Computed values

When In3PAsSb (space group Cm) ((001) plane strained biaxially by +2.25%, remaining dimensions unchanged) is calculated with DFT (PBE), the ΔE vs. the undeformed cell is 9.924 meV atom⁻¹ and the mean biaxial stress (tension positive) is 2.205 GPa.
When rubidium lanthanum tantalate (RbLaTa2O7) (space group P4/mmm) ((110) biaxial strain, ε = +3%) is calculated with DFT (PBEsol), the ΔE vs. the undeformed cell is 11.48 meV atom⁻¹ and the mean biaxial stress (tension positive) is 4.063 GPa.
We ran PET-OMat-S+D3(BJ) (machine-learned potential) on In8Te3Se3S2 (space group P3m1) (+1.2% uniaxial strain along [1-100]) and found that its ΔE vs. the undeformed cell is 0.655 meV atom⁻¹ and its uniaxial stress (+ tensile, − compressive) is 0.569 GPa.
We ran PET-MAD-S 1.6 (machine-learned potential) on SnSiGe2 (space group I-42d) (+1% uniaxial strain along [001]) and found that its ΔE vs. the undeformed cell is 0.519 meV atom⁻¹ and its uniaxial stress (+ tensile, − compressive) is 0.680 GPa.
We ran DFT (PBEsol) on Ga3Al2Sb3Bi2 (space group R3m) ((0001) biaxial strain, ε = -2%) and found that its ΔE vs. the undeformed cell is 8.465 meV atom⁻¹ and its mean biaxial stress (tension positive) is -2.275 GPa.
When tetragonal strontium titanate (space group I4/mcm) ((001) plane strained biaxially by +1.5%, remaining dimensions unchanged) is calculated with PET-OMat-S (machine-learned potential), the ΔE vs. the undeformed cell is 6.111 meV atom⁻¹ and the mean biaxial stress (tension positive) is 5.158 GPa.
We ran MACE-MPA-0 (machine-learned potential) on ZrTi2N2O (space group I4mm) ((100) plane strained biaxially by +1.5%, remaining dimensions unchanged) and found that its ΔE vs. the undeformed cell is 7.866 meV atom⁻¹ and its mean biaxial stress (tension positive) is 7.456 GPa.
When niobium phosphide (NbP) (space group I41md) ((001) biaxial strain, ε = -1%) is calculated with DFT (PBEsol), the ΔE vs. the undeformed cell is 3.776 meV atom⁻¹ and the mean biaxial stress (tension positive) is -3.837 GPa.
When LiBiPb2O6 (space group R3) ((0001) biaxial strain, ε = -1%) is calculated with vdW-DF-C09, the ΔE vs. the undeformed cell is 1.542 meV atom⁻¹ and the mean biaxial stress (tension positive) is -1.742 GPa.
We ran PET-OMAD-S (machine-learned potential) on PdAu (space group R-3m) ((10-10) biaxial strain, ε = -1.5%) and found that its ΔE vs. the undeformed cell is 4.431 meV atom⁻¹ and its mean biaxial stress (tension positive) is -3.066 GPa.
When anatase-type zirconia ([001] axis strained uniaxially by -1.5%) is calculated with PET-OMat-S+D3(BJ) (machine-learned potential), the ΔE vs. the undeformed cell is 1.406 meV atom⁻¹ and the uniaxial stress (+ tensile, − compressive) is -2.067 GPa.
When B1 tantalum carbide (+1.5% [111] uniaxial strain, lateral dimensions fixed) is calculated with DFT-LDA (remark: doubtful: it includes the strain energy of another functional's geometry), the ΔE vs. the undeformed cell is 11.78 meV atom⁻¹.
We ran EAM (force field) on Co4Pd3Ni (space group Amm2) (-3% biaxial strain in the (001) plane) and found that its ΔE vs. the undeformed cell is 16.44 meV atom⁻¹ and its mean biaxial stress (tension positive) is -6.689 GPa.
When CsRbCl2 (space group P-3m1) (+3% biaxial strain in the (0001) plane, other dimensions held) is calculated with DFT-LDA, the ΔE vs. the undeformed cell is 7.549 meV atom⁻¹ and the mean biaxial stress (tension positive) is 1.081 GPa.
When Zn2SeTe (space group R3m) (-1% biaxial strain in the (0001) plane) is calculated with PET-MAD-S 1.6 (machine-learned potential), the ΔE vs. the undeformed cell is 1.787 meV atom⁻¹ and the mean biaxial stress (tension positive) is -1.116 GPa.
When Al3NP2 (space group P3m1) (-3% biaxial strain in the (0001) plane) is calculated with SevenNet-l3i5+D3(BJ) (machine-learned potential), the ΔE vs. the undeformed cell is 14.53 meV atom⁻¹ and the mean biaxial stress (tension positive) is -4.811 GPa.
We ran DFT-LDA on ordered Si0.5Ge0.25Sn0.25 (space group P-4m2) ((001) biaxial strain, ε = +2%) and found that its ΔE vs. the undeformed cell is 7.013 meV atom⁻¹ and its mean biaxial stress (tension positive) is 2.307 GPa.
We ran EAM (force field) on TiMo7 (space group C2/m) (-1% uniaxial strain along [001]) and found that its ΔE vs. the undeformed cell is 1.384 meV atom⁻¹ and its uniaxial stress (+ tensile, − compressive) is -2.879 GPa.
When a freestanding sheet of SnSSe (ε_biax = +2% in plane) is calculated with DFT (PBEsol), the ΔE vs. the undeformed cell is 7.604 meV atom⁻¹ and the average in-plane stress (tensile positive) is 1.573 N/m.
We ran r2SCAN meta-GGA on ordered Mg0.5Zn0.5O (space group R-3m) (+2% [0001] uniaxial strain, lateral dimensions fixed) and found that its ΔE vs. the undeformed cell is 3.994 meV atom⁻¹ and its uniaxial stress (+ tensile, − compressive) is 6.697 GPa.
When Pb2SSe (space group R-3m) (+4.5% biaxial strain in the (0001) plane) is calculated with DFT (PBEsol), the ΔE vs. the undeformed cell is 24.50 meV atom⁻¹ and the mean biaxial stress (tension positive) is 3.136 GPa.
We ran SevenNet-l3i5 (machine-learned potential) on rutile SnO2 (space group P42/mnm) (+1.2% biaxial strain in the (110) plane) and found that its ΔE vs. the undeformed cell is 4.941 meV atom⁻¹ and its mean biaxial stress (tension positive) is 5.101 GPa.
We ran DFT (PBE) on 2H-copper indium oxide (space group P63/mmc) ([11-20]–[0001] shear strain: +3.6%) and found that its ΔE vs. the undeformed cell is 1.097 meV atom⁻¹ and its σ_shear is 0.680 GPa.
When CuAlAsBr (space group I212121) ((001) biaxial strain, ε = +1.6%) is calculated with DFT (PBE), the ΔE vs. the undeformed cell is 3.150 meV atom⁻¹ and the mean biaxial stress (tension positive) is 1.240 GPa.